DFT results

Formula; Case; Theory; Remark; Result
surface vacancy defect (V_Mo) on BCC molybdenum (111); bulk-terminated surface; DFT-r2SCAN; "not checked against measurements; this ideal face wouldn't be stable in equilibrium"; "Vineyard attempt frequency 54 THz; magnitude of the saddle's imaginary frequency 1.4 THz"
the Rh adatom on Al-terminated CsCl-type RhAl(210); ideal cut, lowest-energy termination; DFT-r2SCAN; "not checked against measurements; uses lower magnetic states in which it wasn't relaxed"; "Vineyard attempt frequency (along [001]) 18 THz; magnitude of the saddle's imaginary frequency (along [001]) 1.4 THz"
the Al adatom on Al-terminated fluorite PtAl2(111); ideal cut, lowest-energy termination; DFT-r2SCAN; not checked against measurements; "Vineyard attempt frequency 11 THz; magnitude of the saddle's imaginary frequency 2.2 THz"
V_Os at the Al-terminated (100) surface of CsCl-type OsAl; without reconstruction, thermodynamically most stable termination; DFT-r2SCAN; "not checked against measurements; uses lower magnetic states in which it wasn't relaxed"; "Vineyard attempt frequency 34 THz; magnitude of the saddle's imaginary frequency 3.5 THz"
atomic Si adsorbed on the Ca/Si-terminated (001) facet of CaSi (structure type CrB); bulk-terminated surface; DFT-r2SCAN; "not checked against measurements; uses lower magnetic states in which it wasn't relaxed; this ideal face wouldn't be stable in equilibrium"; "Vineyard attempt frequency (along [100]) 3.7 THz; magnitude of the saddle's imaginary frequency (along [100]) 1.1 THz"
vacancy left by removing one Si atom from the Si-terminated (101) surface of MnP-type NiSi; lowest-energy displacement pattern found for the top atoms in the termination's own unit cell; DFT-r2SCAN; "not checked against measurements; this form of the face wouldn't be stable in equilibrium"; "Vineyard attempt frequency (along [010]) 1.1 THz; magnitude of the saddle's imaginary frequency (along [010]) 2.3 THz"
the Hf vacancy on Hf/Si-terminated CuAl2-type Hf2Si(101); ideal cut, lowest-energy termination; DFT-r2SCAN; "not checked against measurements; may include the magnetism of the slab's underside; uses lower magnetic states in which it wasn't relaxed; this ideal face wouldn't be stable in equilibrium; the path runs obliquely to this direction"; "Vineyard attempt frequency (along [-1-11]) 35 THz; magnitude of the saddle's imaginary frequency (along [-1-11]) 1.4 THz"
atomic silicon adsorbed on the Si-terminated (021) surface of ZrSi₂ in the C49 structure; bulk-terminated surface; DFT-r2SCAN; "not checked against measurements; another, rearranged cut of this plane is lower; this ideal face wouldn't be stable in equilibrium"; "Vineyard attempt frequency (along [100]) 12 THz; magnitude of the saddle's imaginary frequency (along [100]) 2.3 THz"